Computed values

When a free-standing (001) slab of polar orthorhombic (Pca21) Hf0.5Zr0.5O2 with 6 cation layers (polar axis c, Hf and Zr in alternate planes, 1×2 cell, with 2 × (OH⁻ added on the positive face and H⁺ added on the negative face), doped with 1 Ti for Hf per 53 Å² cell, dopants in the outermost cation layer at the polarization's positive face) is calculated with one-shot HSE06 on r²SCAN+rVV10 orbitals and geometries (remark: the same calculation in r2SCAN+rVV10 missed its lab check), the segregation energy from the film's middle (negative if favorable) is -0.929 eV per Ti. We ran one-shot HSE06 on r²SCAN+rVV10 orbitals and geometries on a slab model of the monoclinic ZrO2 (-111) surface (P21/c, free-standing, 6 cation layers) (bare, doped with 1 Ti for Zr per 44 Å² cell, dopants in the outermost cation layer) (remark: the same calculation in r2SCAN+rVV10 missed its lab check) and found that its segregation energy from the film's middle (negative if favorable) is -0.228 eV per Ti. When a slab model of the monoclinic HfO2 (001) surface (P21/c, free-standing, 6 cation layers) (2×1 cell, bare, doped with 1 Ti for Hf per 53 Å² cell, dopants in the outermost cation layer) is calculated with r²SCAN+rVV10 (remark: this method missed its lab check), the segregation energy from the film's middle (negative if favorable) is -0.595 eV per Ti.